Relaxed structures from a DFT study of the reaction SiH3* → SiH2* + H* (further dissociation; following SiH4 → SiH3* + H*; the grafted Si is bonded to one Al of the surface) on bare Al(111)

They can include metastable forms and reference structures, such as a clean host or a free molecule. Learned potentials proposed many of the starting structures, and made any amorphous part.

A slab (Al64H4Si), relaxed in r2SCAN+rVV10 with the first 32 atoms held:
69
Lattice="11.281 0 0 -5.6405 9.7696 0 0 0 22.5" pbc="T T F"
Al 0 1.628 6
Al 2.82 1.628 6
Al 5.641 1.628 6
Al 8.461 1.628 6
Al -1.41 4.071 6
Al 1.41 4.071 6
Al 4.23 4.071 6
Al 7.051 4.071 6
Al -2.82 6.513 6
Al 0 6.513 6
Al 2.82 6.513 6
Al 5.641 6.513 6
Al -4.23 8.956 6
Al -1.41 8.956 6
Al 1.41 8.956 6
Al 4.23 8.956 6
Al 1.41 0.814 8.303
Al 4.23 0.814 8.303
Al 7.051 0.814 8.303
Al 9.871 0.814 8.303
Al 0 3.257 8.303
Al 2.82 3.257 8.303
Al 5.64 3.257 8.303
Al 8.461 3.257 8.303
Al -1.41 5.699 8.303
Al 1.41 5.699 8.303
Al 4.23 5.699 8.303
Al 7.051 5.699 8.303
Al -2.82 8.141 8.303
Al 0 8.141 8.303
Al 2.82 8.141 8.303
Al 5.641 8.141 8.303
Al 0 0.02 10.597
Al 2.817 0.027 10.597
Al 5.641 0 10.564
Al 8.463 0.002 10.563
Al -1.388 2.436 10.607
Al 4.204 2.433 10.607
Al 7.05 2.452 10.578
Al -0.002 4.878 10.569
Al 2.822 4.881 10.57
Al 5.645 4.883 10.577
Al 8.458 4.882 10.58
Al -1.414 7.323 10.576
Al 1.411 7.327 10.574
Al 4.233 7.324 10.579
Al 7.052 7.321 10.577
Al 1.415 2.414 10.66
Al 5.656 1.623 12.863
Al 8.44 1.625 12.862
Al -1.422 4.094 12.873
Al 1.415 4.108 12.863
Al 4.243 4.095 12.868
Al 7.051 4.076 12.892
Al -2.82 6.51 12.888
Al 0.001 6.518 12.881
Al 2.822 6.523 12.883
Al 5.641 6.511 12.888
Al -4.231 8.936 12.855
Al -1.394 8.942 12.86
Al 4.214 8.943 12.869
Al 1.413 8.952 12.876
Al -0.033 1.629 13.076
Al 2.85 1.628 13.167
H 2.849 1.619 14.784
Si -0.131 1.669 15.571
H 9.739 1.797 16.047
H 0.41 0.411 16.161
H 0.625 2.813 16.155

A slab (Al64H4Si), relaxed in r2SCAN+rVV10 with the first 32 atoms held:
69
Lattice="11.281 0 0 -5.6405 9.7696 0 0 0 22.5" pbc="T T F"
Al 0 1.628 6
Al 2.82 1.628 6
Al 5.641 1.628 6
Al 8.461 1.628 6
Al -1.41 4.071 6
Al 1.41 4.071 6
Al 4.23 4.071 6
Al 7.051 4.071 6
Al -2.82 6.513 6
Al 0 6.513 6
Al 2.82 6.513 6
Al 5.641 6.513 6
Al -4.23 8.956 6
Al -1.41 8.956 6
Al 1.41 8.956 6
Al 4.23 8.956 6
Al 1.41 0.814 8.303
Al 4.23 0.814 8.303
Al 7.051 0.814 8.303
Al 9.871 0.814 8.303
Al 0 3.257 8.303
Al 2.82 3.257 8.303
Al 5.64 3.257 8.303
Al 8.461 3.257 8.303
Al -1.41 5.699 8.303
Al 1.41 5.699 8.303
Al 4.23 5.699 8.303
Al 7.051 5.699 8.303
Al -2.82 8.141 8.303
Al 0 8.141 8.303
Al 2.82 8.141 8.303
Al 5.641 8.141 8.303
Al 0.005 0 10.574
Al 2.831 0.024 10.631
Al 5.633 0.004 10.608
Al 8.459 0 10.579
Al -1.402 2.441 10.58
Al 1.436 2.427 10.608
Al 4.213 2.421 10.631
Al 7.064 2.451 10.569
Al -2.816 4.883 10.58
Al 0.005 4.879 10.579
Al 2.823 4.881 10.572
Al 5.649 4.879 10.584
Al -4.221 7.323 10.585
Al -1.411 7.311 10.57
Al 1.409 7.329 10.579
Al 4.233 7.326 10.581
Al -0.049 1.627 12.867
Al 8.464 1.628 12.9
Al 5.704 1.658 12.882
Al -1.421 4.077 12.896
Al 1.385 4.114 12.863
Al 4.237 4.073 12.876
Al 7.063 4.081 12.897
Al -2.823 6.496 12.895
Al 0.001 6.51 12.901
Al 2.824 6.512 12.9
Al 5.644 6.511 12.898
Al -4.23 8.947 12.881
Al -1.405 8.884 12.885
Al 1.428 8.945 12.879
Al 4.232 8.953 12.898
Al 2.735 1.674 13.131
H 4.421 0.704 13.771
Si 2.579 1.835 15.615
H 1.367 2.576 16.073
H 3.761 2.544 16.19
H 2.533 0.487 16.257

A slab (Al64H4Si), relaxed in r2SCAN+rVV10 with the first 32 atoms held:
69
Lattice="11.281 0 0 -5.6405 9.7696 0 0 0 22.5" pbc="T T F"
Al 0 1.628 6
Al 2.82 1.628 6
Al 5.641 1.628 6
Al 8.461 1.628 6
Al -1.41 4.071 6
Al 1.41 4.071 6
Al 4.23 4.071 6
Al 7.051 4.071 6
Al -2.82 6.513 6
Al 0 6.513 6
Al 2.82 6.513 6
Al 5.641 6.513 6
Al -4.23 8.956 6
Al -1.41 8.956 6
Al 1.41 8.956 6
Al 4.23 8.956 6
Al 1.41 0.814 8.303
Al 4.23 0.814 8.303
Al 7.051 0.814 8.303
Al 9.871 0.814 8.303
Al 0 3.257 8.303
Al 2.82 3.257 8.303
Al 5.64 3.257 8.303
Al 8.461 3.257 8.303
Al -1.41 5.699 8.303
Al 1.41 5.699 8.303
Al 4.23 5.699 8.303
Al 7.051 5.699 8.303
Al -2.82 8.141 8.303
Al 0 8.141 8.303
Al 2.82 8.141 8.303
Al 5.641 8.141 8.303
Al 0.005 0 10.57
Al 2.83 0.024 10.627
Al 5.635 0.003 10.606
Al 8.459 0.001 10.58
Al -1.401 2.442 10.58
Al 1.437 2.426 10.609
Al 4.214 2.421 10.629
Al 7.066 2.452 10.569
Al -2.815 4.882 10.58
Al 0.005 4.877 10.581
Al 2.823 4.88 10.571
Al 5.649 4.878 10.585
Al -4.22 7.323 10.586
Al -1.41 7.309 10.569
Al 1.41 7.328 10.58
Al 4.234 7.325 10.581
Al -0.047 1.63 12.863
Al 8.467 1.629 12.901
Al 5.707 1.663 12.881
Al -1.421 4.077 12.896
Al 1.385 4.107 12.866
Al 4.242 4.07 12.876
Al 7.066 4.083 12.895
Al -2.821 6.498 12.896
Al 0.003 6.507 12.902
Al 2.825 6.508 12.898
Al 5.646 6.513 12.896
Al -1.405 8.884 12.88
Al 1.428 8.945 12.881
Al -4.223 8.952 12.878
Al 4.234 8.952 12.897
Al 2.739 1.676 13.16
H 4.417 0.708 13.739
Si 2.443 1.846 15.637
H 1.118 1.331 16.092
H 2.543 3.247 16.143
H 3.484 1.051 16.356

A slab (Al64H4Si), relaxed in r2SCAN+rVV10 with the first 32 atoms held:
69
Lattice="11.281 0 0 -5.6405 9.7696 0 0 0 22.5" pbc="T T F"
Al 0 1.628 6
Al 2.82 1.628 6
Al 5.64 1.628 6
Al 8.461 1.628 6
Al -1.41 4.071 6
Al 1.41 4.071 6
Al 4.23 4.071 6
Al 7.051 4.071 6
Al -2.82 6.513 6
Al 0 6.513 6
Al 2.82 6.513 6
Al 5.64 6.513 6
Al -4.23 8.956 6
Al -1.41 8.956 6
Al 1.41 8.956 6
Al 4.23 8.956 6
Al 1.41 0.814 8.303
Al 4.23 0.814 8.303
Al 7.051 0.814 8.303
Al 9.871 0.814 8.303
Al 0 3.257 8.303
Al 2.82 3.257 8.303
Al 5.64 3.257 8.303
Al 8.461 3.257 8.303
Al -1.41 5.699 8.303
Al 1.41 5.699 8.303
Al 4.23 5.699 8.303
Al 7.051 5.699 8.303
Al -2.82 8.141 8.303
Al 0 8.141 8.303
Al 2.82 8.141 8.303
Al 5.64 8.141 8.303
Al 2.822 0.028 10.601
Al 5.64 -0.001 10.563
Al 1.433 2.43 10.592
Al 4.205 2.426 10.601
Al 7.054 2.449 10.568
Al -1.411 2.469 10.604
Al -2.8 4.874 10.605
Al -0.023 4.87 10.604
Al 2.822 4.888 10.567
Al 5.645 4.886 10.578
Al -1.414 7.32 10.57
Al 1.414 7.325 10.576
Al 4.232 7.328 10.574
Al 7.052 7.322 10.578
Al 2.824 9.768 10.576
Al 5.639 9.768 10.568
Al 0 1.61 12.848
Al 1.426 4.079 12.849
Al 5.654 1.62 12.856
Al 8.449 1.615 12.87
Al 4.236 4.084 12.866
Al 7.041 4.073 12.871
Al -2.826 6.523 12.872
Al 0.005 6.528 12.87
Al 2.825 6.522 12.882
Al 5.635 6.515 12.885
Al -4.239 8.944 12.866
Al -1.396 8.949 12.858
Al 4.228 8.948 12.882
Al 1.416 8.952 12.88
Al -1.415 4.074 13.095
Al 2.826 1.625 13.202
H 2.834 1.615 14.818
Si -1.38 4.062 15.585
H -1.361 2.674 16.132
H -0.178 4.763 16.125
H -2.575 4.744 16.161

A slab (Al64H4Si), relaxed in r2SCAN+rVV10 with the first 32 atoms held:
69
Lattice="11.281 0 0 -5.6405 9.7696 0 0 0 22.5" pbc="T T F"
Al 0 1.628 6
Al 2.82 1.628 6
Al 5.64 1.628 6
Al 8.461 1.628 6
Al -1.41 4.071 6
Al 1.41 4.071 6
Al 4.23 4.071 6
Al 7.051 4.071 6
Al -2.82 6.513 6
Al 0 6.513 6
Al 2.82 6.513 6
Al 5.64 6.513 6
Al -4.23 8.956 6
Al -1.41 8.956 6
Al 1.41 8.956 6
Al 4.23 8.956 6
Al 1.41 0.814 8.303
Al 4.23 0.814 8.303
Al 7.051 0.814 8.303
Al 9.871 0.814 8.303
Al 0 3.257 8.303
Al 2.82 3.257 8.303
Al 5.64 3.257 8.303
Al 8.461 3.257 8.303
Al -1.41 5.699 8.303
Al 1.41 5.699 8.303
Al 4.23 5.699 8.303
Al 7.051 5.699 8.303
Al -2.82 8.141 8.303
Al 0 8.141 8.303
Al 2.82 8.141 8.303
Al 5.64 8.141 8.303
Al 2.832 0.032 10.598
Al 8.452 0.005 10.649
Al 1.437 2.423 10.59
Al 4.198 2.434 10.571
Al 7.086 2.42 10.601
Al -2.797 4.869 10.609
Al -0.007 4.864 10.578
Al 2.825 4.881 10.56
Al 5.653 4.878 10.555
Al -4.216 7.325 10.567
Al -1.395 7.326 10.572
Al 1.417 7.31 10.572
Al 4.236 7.316 10.559
Al -5.637 9.767 10.551
Al 0.027 9.765 10.576
Al 9.841 2.445 10.667
Al 0.005 1.596 12.842
Al 5.557 1.675 12.793
Al 1.433 4.084 12.843
Al 4.211 4.097 12.841
Al 7.014 4.072 12.835
Al 4.288 8.893 12.844
Al -2.815 6.524 12.869
Al 0.009 6.52 12.884
Al 2.831 6.513 12.876
Al 5.655 6.503 12.863
Al -4.214 8.945 12.852
Al 1.401 8.874 12.94
Al -1.395 8.957 12.852
Al -1.353 4.16 13.003
Al 8.393 1.448 13.139
Al 2.786 1.637 13.246
H 7.453 0.203 14.186
H 2.828 1.653 14.861
Si 9.04 2.973 14.967
H 7.947 3.608 15.77
H -1.239 2.429 15.937

A slab (Al64H4Si), relaxed in r2SCAN+rVV10 with the first 32 atoms held:
69
Lattice="11.281 0 0 -5.6405 9.7696 0 0 0 22.5" pbc="T T F"
Al 0 1.628 6
Al 2.82 1.628 6
Al 5.64 1.628 6
Al 8.461 1.628 6
Al -1.41 4.071 6
Al 1.41 4.071 6
Al 4.23 4.071 6
Al 7.051 4.071 6
Al -2.82 6.513 6
Al 0 6.513 6
Al 2.82 6.513 6
Al 5.64 6.513 6
Al -4.23 8.956 6
Al -1.41 8.956 6
Al 1.41 8.956 6
Al 4.23 8.956 6
Al 1.41 0.814 8.303
Al 4.23 0.814 8.303
Al 7.051 0.814 8.303
Al 9.871 0.814 8.303
Al 0 3.257 8.303
Al 2.82 3.257 8.303
Al 5.64 3.257 8.303
Al 8.461 3.257 8.303
Al -1.41 5.699 8.303
Al 1.41 5.699 8.303
Al 4.23 5.699 8.303
Al 7.051 5.699 8.303
Al -2.82 8.141 8.303
Al 0 8.141 8.303
Al 2.82 8.141 8.303
Al 5.64 8.141 8.303
Al 2.816 0.027 10.605
Al 5.643 0.004 10.558
Al 11.276 0 10.557
Al 1.431 2.445 10.645
Al 4.207 2.431 10.594
Al -1.42 2.471 10.627
Al 7.061 2.457 10.6
Al -0.01 4.86 10.647
Al 2.807 4.881 10.574
Al 5.631 4.896 10.569
Al 8.462 4.872 10.609
Al -1.42 7.32 10.564
Al 1.404 7.319 10.555
Al 4.229 7.328 10.569
Al 7.046 7.323 10.576
Al 2.819 9.758 10.56
Al -0.026 1.565 12.831
Al 5.648 1.61 12.844
Al 0.01 6.557 12.84
Al 8.449 1.547 12.873
Al 4.247 4.073 12.87
Al 6.99 4.106 12.888
Al -2.84 6.515 12.879
Al 2.836 6.543 12.862
Al 5.625 6.519 12.881
Al -4.243 8.922 12.859
Al -1.402 8.942 12.855
Al 1.412 8.943 12.876
Al 4.222 8.927 12.875
Al -1.469 4.105 13.018
Al 1.529 4.103 12.979
Al 2.832 1.599 13.208
H 8.302 3.171 13.797
H 2.839 1.518 14.821
Si 0.055 3.937 14.944
H 0.081 2.68 15.754
H 0.035 5.091 15.898

A slab (Al64H4Si), relaxed in r2SCAN+rVV10 with the first 32 atoms held:
69
Lattice="11.281 0 0 -5.6405 9.7696 0 0 0 22.5" pbc="T T F"
Al 0 1.628 6
Al 2.82 1.628 6
Al 5.64 1.628 6
Al 8.461 1.628 6
Al -1.41 4.071 6
Al 1.41 4.071 6
Al 4.23 4.071 6
Al 7.051 4.071 6
Al -2.82 6.513 6
Al 0 6.513 6
Al 2.82 6.513 6
Al 5.64 6.513 6
Al -4.23 8.956 6
Al -1.41 8.956 6
Al 1.41 8.956 6
Al 4.23 8.956 6
Al 1.41 0.814 8.303
Al 4.23 0.814 8.303
Al 7.051 0.814 8.303
Al 9.871 0.814 8.303
Al 0 3.257 8.303
Al 2.82 3.257 8.303
Al 5.64 3.257 8.303
Al 8.461 3.257 8.303
Al -1.41 5.699 8.303
Al 1.41 5.699 8.303
Al 4.23 5.699 8.303
Al 7.051 5.699 8.303
Al -2.82 8.141 8.303
Al 0 8.141 8.303
Al 2.82 8.141 8.303
Al 5.64 8.141 8.303
Al 5.643 9.757 10.547
Al 2.821 0.031 10.591
Al 8.466 0.002 10.563
Al 1.433 2.433 10.646
Al 4.21 2.432 10.589
Al -1.398 2.475 10.622
Al 7.06 2.468 10.604
Al -0.005 4.871 10.608
Al 2.834 4.899 10.556
Al 5.662 4.88 10.581
Al -4.217 7.316 10.558
Al -1.408 7.317 10.567
Al 1.42 7.326 10.576
Al 4.227 7.33 10.568
Al 0.002 9.764 10.568
Al 8.466 4.859 10.659
Al 8.47 1.577 12.834
Al -4.242 8.937 12.85
Al -0.014 1.545 12.851
Al 5.639 1.608 12.856
Al 1.467 4.135 12.863
Al 4.213 4.085 12.857
Al -2.83 6.548 12.851
Al 0.016 6.536 12.876
Al 2.829 6.533 12.879
Al 5.622 6.536 12.861
Al -1.402 8.948 12.864
Al 1.413 8.944 12.881
Al 4.224 8.929 12.871
Al -1.363 4.117 13.036
Al 6.933 4.085 13.018
Al 2.828 1.613 13.164
H 0.158 3.188 13.767
H 2.709 1.683 14.777
Si 8.413 3.918 14.977
H 8.411 2.643 15.763
H -2.856 5.046 15.96

A slab (Al64H4Si), relaxed in r2SCAN+rVV10 with the first 32 atoms held:
69
Lattice="11.281 0 0 -5.6405 9.7696 0 0 0 22.5" pbc="T T F"
Al 0 1.628 6
Al 2.82 1.628 6
Al 5.64 1.628 6
Al 8.461 1.628 6
Al -1.41 4.071 6
Al 1.41 4.071 6
Al 4.23 4.071 6
Al 7.051 4.071 6
Al -2.82 6.513 6
Al 0 6.513 6
Al 2.82 6.513 6
Al 5.64 6.513 6
Al -4.23 8.956 6
Al -1.41 8.956 6
Al 1.41 8.956 6
Al 4.23 8.956 6
Al 1.41 0.814 8.303
Al 4.23 0.814 8.303
Al 7.051 0.814 8.303
Al 9.871 0.814 8.303
Al 0 3.257 8.303
Al 2.82 3.257 8.303
Al 5.64 3.257 8.303
Al 8.461 3.257 8.303
Al -1.41 5.699 8.303
Al 1.41 5.699 8.303
Al 4.23 5.699 8.303
Al 7.051 5.699 8.303
Al -2.82 8.141 8.303
Al 0 8.141 8.303
Al 2.82 8.141 8.303
Al 5.64 8.141 8.303
Al -0.001 0.011 10.551
Al 2.825 0.027 10.594
Al 8.467 0.017 10.58
Al 1.435 2.435 10.589
Al 4.203 2.431 10.6
Al 7.075 2.44 10.606
Al -2.788 4.879 10.623
Al -0.012 4.886 10.607
Al 2.826 4.894 10.568
Al 5.65 4.887 10.563
Al -4.235 7.334 10.56
Al -1.409 7.311 10.6
Al 1.428 7.331 10.569
Al 4.232 7.328 10.57
Al 0.005 9.767 10.562
Al 9.851 2.461 10.655
Al 0.029 1.592 12.829
Al 7.026 4.113 12.835
Al -1.408 8.957 12.847
Al 5.632 1.625 12.858
Al 1.432 4.089 12.857
Al 4.227 4.086 12.86
Al 2.836 6.523 12.879
Al 5.624 6.527 12.871
Al -2.876 6.553 12.873
Al 0.068 6.551 12.881
Al 1.407 8.939 12.887
Al 4.239 8.93 12.864
Al -4.241 8.954 12.858
Al 8.41 1.514 13.021
Al -1.35 4.093 13.029
Al 2.822 1.629 13.251
H -1.392 5.872 13.791
H 2.827 1.624 14.866
Si 9.032 2.875 14.974
H 7.942 3.506 15.784
H -1.249 2.307 15.931
